DFT results

Within r²SCAN, Sc2Au (space group No. 62) is found to have a N(E_F) with SOC of 0.51 per eV per atom.
Within r²SCAN, Co6Al5Ge (space group No. 65) is found to have a Bader partial charge averaged over Co sites of -1.66 e, a Bader partial charge averaged over Al sites of 2.02 e and a Bader partial charge averaged over Ge sites of -0.15 e.
Zr5Ga2Sn (space group No. 140) was studied in r²SCAN, where its cell volume per atom equals 21.3 Å³/atom.
Within r²SCAN, TbCr6Ge6 (space group No. 38) (remark: 4f moments left out) is found to have a d(log moment)/d(log volume) of 1.61 and an incompressibility K of 77.0 GPa.
Sc6Sn2C (space group Fm-3m) was studied in r²SCAN, where its Fermi-level DOS projected onto Sc 3d orbitals (per eV per Sc atom) equals 1.15, its Fermi-level DOS projected onto Sn 5s orbitals (per eV per Sn atom) equals 0.004, its Fermi-level DOS projected onto Sn 5p orbitals (per eV per Sn atom) equals 0.10 and its Fermi-level DOS projected onto C 2p orbitals (per eV per C atom) equals 0.14.
Within r²SCAN, Cu5Zn4 (space group No. 139) is found to have a product of resistivity and electron mean free path along the least favourable axis of 7.44 ×10⁻¹⁶ Ω m².
V3NiP4 (space group Pm) was studied in r²SCAN, where its C46 equals -13.2 GPa.
M-fergusonite SmTaO4 was studied in r²SCAN (remark: 4f levels left out), where its bandgap pressure coefficient α_P equals -0.8 meV/GPa, its theoretical band-gap deformation potential dE_g/d ln V equals 0.13 eV, its theoretical slope of the minimum direct gap vs. ln(V/V_0) equals 0.65 eV and its incompressibility K equals 154 GPa.
Within r2SCAN+rVV10, Cs2Pd3US6 (space group No. 69) is found to have a C44 of 20.0 GPa, a C55 of 9.4 GPa and a C66 of 16.3 GPa.
Within r²SCAN, Pr12Re5C15 (space group No. 189) is found to have a NN C–C separation of 1.35 Å, a d_NN(Re–C) of 1.89 Å and a d_NN(Pr–C) of 2.53 Å.
Sc4MgRu2Ga (space group No. 166) was studied in r²SCAN, where its average imaginary part of the interband relative permittivity (800–2500 nm) equals 36.
Within r2SCAN+rVV10, KCuS (space group No. 62) is found to have a CBM effective mass of 0.52 m₀.